Task: estimate the r²SCAN result for PtCuPTe2 (Cmc21) (+2% biaxial strain in the (100) plane, other dimensions held).
Answer: ⟨d_NN⟩ 2.515 Å, d_min(Te–first shell) 2.526 Å and d_max from Te to its first coordination shell 2.758 Å

Q: What does HSE06 give for ordered Sc0.2In0.6Al0.2N (Imm2, #44) (+3% biaxial strain in (001), no Poisson relaxation)?
A: The ⟨d_NN⟩ is 2.117 Å, the d_min(N–first shell) is 1.993 Å and the d_max from N to its first coordination shell is 2.199 Å.

Task: estimate the r²SCAN result for SrCaPb (Pnma, #62) (sheared by +2.4% between the [010] and [001] axes).
Answer: ⟨d_NN⟩ 3.298 Å, d_min(Sr–first shell) 3.487 Å and d_max from Sr to its first coordination shell 4.006 Å

Q: What does r²SCAN give for ZrTaNb6 (Amm2, #38) (sheared by +3.6% between the [001] and [010] axes)?
A: The ⟨d_NN⟩ is 2.828 Å, the d_min(Nb–first shell) is 2.803 Å and the d_max from Nb to its first coordination shell is 3.573 Å.

Q: What does HSE06 give for Hg3HfSe2Br6 (P21/c, #14) (sheared by +2.25% between the [100] and [010] axes)?
A: The ⟨d_NN⟩ is 2.572 Å, the d_min(Se–first shell) is 2.527 Å and the d_max from Se to its first coordination shell is 2.553 Å.

Task: estimate the HSE06 result for ordered Mg2Zn0.5Hg0.5As2 (P3m1, #156) (-4.5% strain along the [0001] axis, no transverse cell relaxation).
Answer: ⟨d_NN⟩ 2.650 Å, d_min(Mg–first shell) 2.566 Å and d_max from Mg to its first coordination shell 2.974 Å

Task: estimate the PBEsol result for AuZn3 (Pmm2) (on the lattice of AuAg3).
Answer: ⟨d_NN⟩ 2.832 Å and ⟨d⟩ from the Zn site to its 12 NNs 2.869 Å

Q: What does PBEsol give for Ti2Co3Al (P4/mmm, #123) (-2.25% biaxial strain in (001), no Poisson relaxation)?
A: The ⟨d_NN⟩ is 2.472 Å, the d_min(Al–first shell) is 2.465 Å and the d_max from Al to its first coordination shell is 2.465 Å.